{"formula": "Mg3Pd12Ag", "sg": "P4/mmm", "case": "V_Pd⁰ center (site 2 of 5), supercell size: 32 atoms, reference: pure elements", "xc": "DFT (PBEsol)", "E_f [eV]": 1.26}